Simulation summary

Compound & Space group & Functional & Result \\
\hline
Cu$_{2}$Ni$_{2}$La$_{3}$Ge$_{2}$Si$_{2}$ & Immm, orthorhombic & r²SCAN & interband ε2 (0.5 eV) 66; interband ε2 (0.75 eV) 31; interband ε2 (1 eV) 23; interband ε2 (1.25 eV) 23; interband ε2 (1.5 eV) 17; interband ε2 (2 eV) 13 \\
RbHgClF2 & P4/mmm & r²SCAN & energy above hull 61 meV/atom; cohesive energy 2.72 eV/atom; density 5.41 g/cm³; formation energy with spin-orbit coupling -1.857 eV/atom \\
KEuCu2Te4 & P4mm & r2SCAN+rVV10 & field gradient Vzz (K) -0.17 ×10²¹ V/m²; field gradient's asymmetry (K) 0.00; quadrupole coupling size (K) 0.247 MHz; highest NQR line (K) 0.124 MHz; field gradient Vzz (Eu) 0.64 ×10²¹ V/m²; field gradient's asymmetry (Eu) 0.00 \\
NaTlNiF6 & P-31c & r2SCAN+U & calculated least direct gap 2.99 eV; calculated band gap with spin-orbit coupling 2.85 eV \\
Rh$_{2}$Zr$_{2}$Mg & P4/mbm, tetragonal & r²SCAN & calculated band gap 0.00 eV \\
NH4LuCl4 & C2/c & HSE & calculated band gap 6.30 eV \\
Al$_{5}$AuIrLa & Imm2, orthorhombic & r²SCAN & field gradient Vzz (La) 15.9 ×10²¹ V/m²; field gradient's asymmetry (La) 0.12; quadrupole coupling size (La) 79.2 MHz; highest NQR line (La) 16.9 MHz \\
MgNbB4 & Immm & r²SCAN & states at the Fermi level 0.19 per eV per atom \\